crystal  symmetry  functional  result
rhombohedral TlCmTe2  R-3m  r2SCAN+rVV10  number of electrons in occupied 6s states per Tl atom 1.9; Tl 6s-band center vs. VBM (occupied states) -5.17 eV; number of electrons in occupied 6p states per Tl atom 1.0; Cm 6d orbital occupancy per atom 1.9; Cm 5f orbital occupancy per atom 7.1; occupied Cm 5f band center relative to the VBM -3.89 eV
tetragonal CrZnMg6O8  P4/mmm  r2SCAN+U  position of the reflectivity dip 740 nm; reflectivity at the bottom of the spectral dip 3 %